## Sc$_3$NiAl$_5$(10$\bar{1}$0) surface (P$\bar{6}$2m, #189), 11.6 Å thick film
HSE06 results
density of states within about 0.2 eV of the Fermi level: 0.501 states/eV per atom

## Sc3AgAl3Ge2 (P-62m), (10-10) surface, 11.7 Å film
LDA results
density of states within about 0.2 eV of the Fermi level: 0.542 states/eV per atom